First-principles data

Q: What does HSE06 give for ThHf₂O₆ (thorium hafnium oxide) [C2/m, No. 12]?
A: The theoretical smallest direct gap is 6.72 eV, the D_calc is 8.71 g/cc and the formation energy ΔE_cp relative to the most competing phases is 49 meV per atom.

Task: estimate the r2SCAN+rVV10 result for the Ba-Ir-Bi compound BaIr₄Bi₁₂ [Im3̄, No. 204].
Answer: total magnetic moment per atom 0.00 μB/atom